{"formula": "4H-SiC", "case": "O_i–O_i pair, 4H polytype, charge -1, spin 1/2, about C1 symmetry, nucleus: C with 4 Si at 1.86 to 1.90 Å, 2.92 Å from the atom with the most spin", "xc": "DD-PBE0 on HSE06 geometries", "remark": "this charge is never the stable one", "carbon-13 contact hyperfine coupling [MHz]": 9.13, "b(¹³C) (where A∥ = a + 2b) [MHz]": 3.40, "atomic spin population (Voronoi partitioning) [electrons]": 0.029}